First-principles data

formula, space group, system, theory, remark, calculated band gap [eV], measured
4H-zinc monosulfide, -, biaxially strained by +0.5% in the (112̄0) plane, DD-PBE0, -, 3.25, "unstrained ZnS (4H, P63mc): band gap 3.85 eV"
monoclinic Y₄Te₃S₄, C2/m, -, DFT (r2SCAN), -, 1.71, -
chalcopyrite zinc germanium diarsenide, -, -, PBEsol0, -, 1.47, "band gap 1.16 eV (thermal gap, extrapolated to 0 K, conductivity)"
NaAc2RuSe6, Fm-3m, -, PBEsol+SOC, not the ground state, 0.00, -
cubic MgSn₃C, Pm3̄m, -, DFT (r2SCAN), -, 0.00, -
orthorhombic CdPb₃SSe₃, Amm2, Amm2 ordered phase, DFT-LDA, -, 0.20, -
Fe2Ir2Co2GaSi, P-4m2, -, HSE03, -, 0.00, -
monoclinic SbAlCl₆, C2/m, "+1% biaxial strain parallel to (010), zero out-of-plane strain", r2SCAN50, -, 7.13, -
trigonal CTe₂ (carbon ditelluride), P3̄m1, -, rSCAN, -, 0.00, -
tetragonal Li₂MnCl₄, I4̄, parallel spins, DFT (PBEsol), -, 2.76, -
monoclinic SrCaMg₄O₆, C2/m, biaxially strained by +1% in the (001) plane, hybrid DFT (HSE06), -, 4.90, -
trigonal Sn₃HfS₃Se₅, P3m1, biaxially strained by -1% in the (0001) plane, r2SCANh, -, 1.39, -
hexagonal NaNbO₂, P6̄m2, -, hybrid DFT (HSE06), -, 2.16, -
fcc argon, -, -, HSE06+D3, -, 10.19, "band gap 13.85 eV (solid, exciton series limit, solidified gas, electron energy loss)"
NiPdAuZn3, I4/mmm, -, HSEsol, -, 0.00, -
MnPdSeS3, Cm, "+1.6% uniaxial strain along [010], other dimensions held", M06-SX, -, 0.00, -